Simulation summary

r2SCAN with HSE06 band edges predicts that H_i in low-barium disilicate (in the growth that favours it most) has a defect formation energy ΔH_D,q (q = +1, E_F = E_V) of -2.25 eV, a defect formation energy ΔH_D,q (q = 0, E_F = E_V) of 3.08 eV and a defect formation energy ΔH_D,q (q = -1, E_F = E_V) of 6.54 eV.
r²SCAN gives a (111)-oriented surface of Heusler Fe2VSi (a half-occupied layer of V termination above Fe) an isotropic surface stress f (tensile positive) of 1.1 N/m.
HSE predicts that a random alloy of GdV0.75Ti0.25O3 [Pnma] has a computed band gap E_g of 1.25 eV.
r2SCAN with HSE06 band edges gives Sb_Bi in monoclinic Ba2BiSbO6 (remark: further charges may be stable) a full width at half maximum of the emission band at 300 K for electron capture at charge +1 of 0.54 eV.